DFT results

| Formula | Space group | System | experiment | Method | Remark | Result |
|---|---|---|---|---|---|---|
| ordered Hf0.5Zr1.5N | Amm2 | (010) face, slab thickness = 15.2 Å | - | MACE-MPA-0 (machine-learned potential) | - | surface energy 1.93 J/m2 |
| ScHf2Zn9 | C2/m | - | - | PBEsol | without LO-TO splitting | highest zone-center phonon 284 cm-1 |
| copper metasilicate (CuSiO3) | Pmma | molybdenum on the silicon site (Mo_{Si}), 1 of 8 replaced | - | r²SCAN+rVV10 | not the ground state | lattice constant a 8.254 Å; lattice constant b 2.875 Å; lattice constant c 4.771 Å; mean distance from the doped site to its 4 nearest neighbours 1.866 Å; change in volume per atom 1.071 % |
| BaAgZn2 | R-3m | (11-20) face, slab thickness = 6.7 Å | - | r2SCAN | - | work function 2.98 eV |
| TiMnFeAl | F-43m | - | - | r2SCAN | doubtful | volume 13.8 Å³/atom |
| Sr2Pd4PSb3 | P-4m2 | tin on the antimony site (Sn_{Sb}) (4-fold site), 1 of 12 replaced | - | PET-OMat-S (machine-learned potential) | - | substitution energy 0.15 eV |
| Rb6HgS4 | P63mc | thallium on the mercury site (Tl_{Hg}), 1 of 4 replaced | - | PBE0-1/3 | - | calculated widest gap near the Fermi level 1.672 eV; calculated gap between filled and empty levels 1.575 eV; net spin moment of the cell 1 μB; largest spin moment on one atom 0.195 μB |
| CrRu3 | Pmmn | (001) surface, 13.8 Å film | - | optB88-vdW | - | density of states within about 0.2 eV of the Fermi level 0.974 states/eV per atom |
| Y3PO3 | P-1 | neutral phosphorus vacancy (V_{P}), 28-atom supercell, referenced to the pure elements | - | LDA | doubtful: it includes the strain energy of another functional's geometry | formation energy 4.14 eV |
| Mg6AuGa | - | (100) surface slab, film thickness ca. 7 Å, Miller indices {110} referred to the underlying tetragonal lattice | - | PBEsol | - | lattice constant a 4.905 Å; lattice constant b 13.22 Å; mean distance to the nearest neighbour 2.884 Å; height between the outermost atoms 5.430 Å |
| Ti2Ni2Al | P4/mbm | cobalt on the nickel site (Co_{Ni}), 1 of 12 replaced | - | HSE06 | - | density of states within about 0.4 eV of the Fermi level 0.439 states/eV per atom |
| barium iridate (BaIrO3) | P63mc | - | BaIrO3 (9R, C2/m): optical gap 0.15 eV (single crystal, approximate, gap opening below the 180 K magnetic transition) | HISS | doubtful | calculated band gap 0.29 eV |
| CrIr | P-6m2 | - | - | PET-OMat-S (machine-learned potential) | - | volume 13.1 Å³/atom |
| CdZn5S5Se | Cm | neutral selenium-on-sulfur antisite defect (Se_{S}) (site 1 of 5), 36-atom supercell, referenced to the pure elements | - | r2SCAN | - | formation energy 0.35 eV |
| PtNb2Se6 | C2/m | - | - | rev-vdW-DF2 | - | density of states within about 0.2 eV of the Fermi level 0.207 states/eV per atom |
| H2Pb3O3I2 | P-1 | - | - | r2SCAN | - | calculated widest gap near the Fermi level 2.700 eV; calculated gap between filled and empty levels 2.700 eV |
| ScZrPtPd | F-43m | (110) face, slab thickness = 7.0 Å | - | MS1 | - | density of states within about 0.2 eV of the Fermi level 0.572 states/eV per atom |
| Sc2Ir | Fd-3m | cobalt on the iridium site (Co_{Ir}), 1 of 8 replaced | - | r2SCAN | - | substitution energy 2.10 eV |
| TiTaTe | P4/nmm | - | - | r²SCAN+D3(BJ) | - | lattice constant a 3.453 Å; lattice constant c 10.51 Å; density 9.442 g/cm³; mean distance to the nearest neighbour 2.824 Å; mean distance from Ta to its 14 nearest neighbours 3.066 Å |
| Hf5Fe4Zn | P4/mmm | - | - | PET-OMat-S (machine-learned potential) | - | formation energy -0.30 eV/atom |
| Ba2SrS3 | P-3m1 | (10-10) face, slab thickness = 3.8 Å | - | LDA | - | calculated band gap 1.35 eV |
| ordered Sc0.75In0.25N | I4/mmm | (100) face, slab thickness = 4.5 Å | - | HSE06 | - | ionization potential 4.47 eV |
| TaW5 | C2/m | (100) surface, 4.8 Å film | - | HSE06 | - | work function 4.01 eV |
| Mg4IrRhGe2 | P-6m2 | (11-20) face, slab thickness = 8.5 Å | - | r2SCAN | - | mean distance to the nearest neighbour 2.590 Å; distance between the film's outermost nuclei 6.746 Å; shortest distance between two atoms 2.336 Å |
| NaLiZnTe2 | P3m1 | - | - | r2SCAN | - | calculated smallest direct gap 1.411 eV |
| Fe2AlB2 MAB phase | - | nickel on the iron site (Ni_{Fe}), 1 of 10 replaced | - | SevenNet-l3i5 (machine-learned potential) | - | substitution energy 0.53 eV |
| Y2PdCuAl4 | Amm2 | (010) surface, 4.2 Å film | - | r2SCAN | - | surface energy 1.54 J/m2 |
| HfPd3Ga2 | P-3m1 | neutral palladium vacancy (V_{Pd}) (next to 7 Ga, 1 Hf and 6 Pd), 36-atom supercell, referenced to the pure elements | - | PET-OMAD-S (machine-learned potential) | - | formation energy 1.45 eV |
| Ni4Au2Si7 | - | (001) surface slab, thickness: approx. 8 Å | - | PBEsol | - | lattice constant a 3.747 Å; lattice constant b 12.72 Å; mean distance to the nearest neighbour 2.302 Å; height between the outermost atoms 6.061 Å |
| D022 NbPd3 | I4/mmm | hafnium on the niobium site (Hf_{Nb}), 1 of 9 replaced | - | r2SCAN | - | density of states within about 0.4 eV of the Fermi level 0.447 states/eV per atom |
| Li8Rh4AlGa3 | P-43m | - | - | HSE06 | - | density of states within about 0.4 eV of the Fermi level 0.257 states/eV per atom |
| La4SnPbO10 | P2/m | - | - | PBEsol | - | calculated band gap 1.26 eV |